Calculated properties

Calculations on H at a subsurface interstitial site of Mo(100) (areal hydrogen concentration 1.3 nm⁻², lowest-energy configuration with the atom 2.15–4.3 Å below the surface) with r2SCAN+rVV10 on rescaled rev-vdW-DF2 geometries yield a H solution energy relative to half a gas-phase H$_2$ molecule (negative if exothermic) of 0.42 eV.

Calculations on a V$_{Ti}$ center in anatase titanium dioxide [I4$_1$/amd, #141] (total spin moment of 0 μB in the -2 charge state and 1 μB in the -3 charge state, with a metastable structure in the -2 charge state) with r2SCAN meta-GGA (remark: one charge is never the lowest (negative U); one vibration describes it poorly; such values missed their lab check) yield an effective phonon frequency ħΩ for charge state -2 in the -2/-3 configuration coordinate diagram of 77 meV and an effective phonon frequency ħΩ for charge state -3 in the -2/-3 configuration coordinate diagram of 36 meV.

With r2SCAN meta-GGA, we obtain for Se on P's site at the P core of the 90° Shockley partial in InP [F-43m] (Burgers vector 1/6⟨112⟩, line along ⟨110⟩, glide plane (111), core structure: glide set, with the double-period reconstruction, one defect per 16.7 Å of line) a nearest-neighbor distance of Se in bulk, q = +1 of 2.73 angstrom and a Löwdin atomic charge on Se in the bulk (q = +1) of -0.18 e.

With HSE06 + one-dimensional multiphonon theory, we obtain for a V$_{Si}$-H$_{i}$ pair in 4H-silicon carbide (at the h site of Si, total magnetic moment 1 μ_B for q = 0 and 2 μ_B for q = -1) (remark: may be a broken-symmetry spin state; the spin is unsure; other routes probably dominate; such values missed their lab check badly, and real capture can be far faster) a σ$_n$ (direct multiphonon, 300 K, q = 0) of 1.1e-24 cm², a σ$_n$ (direct multiphonon, 450 K, q = 0) of 3.2e-24 cm², an electron trapping coefficient at 300 K via direct multiphonon emission, trap charge state 0 prior to capture of 2.1e-17 cm³/s, a σ$_p$ (direct multiphonon, 300 K, q = -1) of 3.2e-20 cm², a σ$_p$ (direct multiphonon, 150 K, q = -1) of 3.4e-20 cm² and a σ$_p$ (direct multiphonon, 450 K, q = -1) of 5.8e-20 cm².

With r2SCAN meta-GGA, we obtain for a Cu$_{Ga}$ center in GaAl$_3$P$_4$ [P$\bar{4}$3m, #215] (atomically ordered alloy) (remark: the spin is unsure) a local magnetic moment on the Cu atom in charge state -1, within its PAW sphere of 0.28 μ_B.

With r2SCAN+rVV10, we obtain for O$_3$ on SH/H-terminated Ge(100)-(2×1), one of each per dimer, with the SH groups all on one side of the dimer row (adsorbed as the whole molecule, 0.78 per square nanometre) (remark: not checked against measurements; at best metastable, as a reacted form is lower in r2SCAN+rVV10; a bond of the surface opens) an adsorbate binding energy E$_b$ (more negative = stronger binding) of -1.29 eV.

Calculations on an O atom (bonded to 3 Ga; 2.68 Å from the defect) at interstitial H (charge -1; as a hydroxyl; nearest metals Ga at 2.4 Å, Ga at 2.4 Å, Ga at 2.6 Å, Ga at 2.6 Å and Ga at 2.6 Å) in amorphous Ga$_2$O$_3$ with r2SCAN meta-GGA (remark: such values missed their lab check; a learned potential made the glass; metals trap two of the electrons; includes a lasting rearrangement of the glass) yield an electric quadrupole coupling constant C_Q of the O-17 nucleus of 5.07 MHz and a quadrupolar asymmetry parameter η$_Q$ of 0.70.

Calculations on P42/nmc tetragonal HfO$_2$ containing 3.12% calcium and 3.12% molybdenum on the metal sites (zero pressure, one Hf$_{30}$CaMoO$_{64}$ SQS) with r2SCAN meta-GGA (remark: not checked against measurements; the tetragonal cell is distorted, and is tetragonal only on average) yield a theoretical E$_{gap}$ (counting any defect levels) of 2.70 eV.

Calculations on a Si$_{Zr}$-Ti$_{Zr}$ pair in monoclinic zirconia (charge -1, spin 1/2, about C1 symmetry, nucleus: Ti with 7 O at 2.01 to 2.37 Å and 1 Si at 2.84 Å, part of the defect and with the most spin) with HSE06 hybrid DFT (remark: transition-metal guests' couplings missed their lab check; much of the isotropic part may be the PAW potential's error; the orbital term is left out, and may be large) yield a principal titanium-47 hyperfine parameter closest to zero of 16.8 MHz, an intermediate-magnitude principal value of the ⁴⁷Ti hyperfine tensor of 40.2 MHz, a ⁴⁷Ti principal hyperfine coupling constant (largest in magnitude) of 78.7 MHz and a core-polarization (CP) term of the ⁴⁷Ti contact hyperfine interaction of 61.2 MHz.

Calculations on the reaction O-H* + AlH3(NMe3) → O-AlH2(NMe3)* + H2 (first ligand exchange) on OH-terminated α-cristobalite SiO$_2$(101) with 4.9 OH nm⁻² as single silanols (slab area 1.63 nm² per cell) with transition-state theory on HSE06-D3(BJ)//r2SCAN+rVV10 with a ωB97M-V cluster correction (remark: r2SCAN+rVV10 missed its lab check on barriers; this method's largest rise lies between other states) yield a log10 surface reaction rate constant (s⁻¹, from the adsorbed state, 300 °C) of 8.4 and a log10 surface reaction rate constant (s⁻¹, from the adsorbed state, 400 °C) of 8.9.

Calculations on a metal with a share of the trapped electrons at interstitial H (charge -1; with two electrons trapped on metals) in amorphous indium-gallium oxide (1:1 In:Ga) with r2SCAN meta-GGA (remark: such values missed their lab check; a learned potential made the glass; some sites may ionize in a larger cell; most sites include a lasting rearrangement of the glass; most sites are probably less stable than at charge +1) yield a site-averaged magnitude of the ⁷¹Ga NMR quadrupolar coupling C_Q (11 such Ga sites) of 18.2 MHz, a smallest magnitude of the ⁷¹Ga quadrupole coupling constant C_Q over 11 sites where the metal is Ga of 8.5 MHz, a max abs(C_Q) of ⁷¹Ga for 11 sites with Ga as that atom of 29.5 MHz and a SD (1σ) of absolute ⁷¹Ga C_Q values (11 Ga sites) of 6.3 MHz.

Calculations on the reaction Si-C + H2S → Si-SH + H-C of one molecule with one Si-C bond in bridged organosilica glass (SiCOH) with 25% CH$_2$ and 75% O bridges (simulated as Si$_{32}$C$_{16}$O$_{48}$H$_{32}$) (1.87 Å bond selected for a low-energy activated complex, first shell of 2 O and 2 C for the attacked Si, 2 H and 2 Si for the leaving C, Si–C–neighbor angles 109°, 110°, 111°) with transition-state theory on r2SCAN+rVV10 (remark: not checked against measurements; the glass is a bond-switching model; may be several orders of magnitude too high; no tunnelling or back reaction) yield a log₁₀ k (k in s⁻¹, from the reactant complex, 25 °C) of -28.3 and a log₁₀ of the pseudo-first-order rate constant per bond in s⁻¹, in equilibrium with gas at 1 bar and 25 °C of -28.3.

With HSE06 on r2SCAN+rVV10 geometries, we obtain for polar o-ZrO$_2$ with 3.12% of the cations replaced by Zn and 1.56% of the O sites left vacant as compensation (biaxially strained (0%) (111) film, single Zr$_{31}$ZnO$_{63}$ SQS, coherent polarization reversal through the tetragonal structure) (remark: not checked against measurements) a ΔE$_{sw}$ (switching barrier) of 28.9 meV per formula unit.

With HSE06 hybrid DFT, we obtain for a Si$_{B}$-V$_{B}$ pair in zinc-blende boron nitride (Q = -1, S = 1/2, point group ~Cs) a summed spin population Σρ(B) of -0.02 electrons, a summed spin population Σρ(N) of 1.01 electrons and a summed spin population Σρ(Si) of 0.00 electrons.

Calculations on (0001)-oriented wurtzite Al$_{0.67}$Sc$_{0.33}$N between shorted (110)-oriented tungsten electrodes (8 cation planes thick, ordered alloy with zigzag chains of the rarer cation, bcc W strained to fit the film, abrupt single-domain model, with 1/3 N removed for each outermost cation at its top interface, polarized toward the top interface) with PBEsol on r2SCAN+rVV10 geometries (remark: not checked against measurements; includes any change in the interface's reconstruction) yield an energy change from the stoichiometric interface (relative to N2 at 0 K, uncorrected) of 2.72 eV per N removed.

With a mean-field microkinetic model on r2SCAN+rVV10//rev-vdW-DF2 (worse than guessing on published processes), we obtain for thermal atomic layer deposition of Ir on Ir(111) from Ir(CH$_2$CHCH$_2$)$_3$ and O$_3$, with Ir(CH$_2$CHCH$_2$)$_3$ dosed first (doses: 10 Pa for 2 s then 100 Pa for 10 s, with 5 s purges) (remark: this model missed its lab check; the precursor already loosens a ligand as it lands; the model has no sink for the precursor's carbon, so any that stays limits growth; saturation is unsure, as dense layers rebuild the surface; no growth of Ir, with solid IrO2 favoured; that may be false, as this functional puts deposition too far uphill; a gap in growth may be false, as a full layer can jam in the model) a net Ir gain per ALD cycle at a substrate temperature of 200 °C of 0.00 atoms/nm².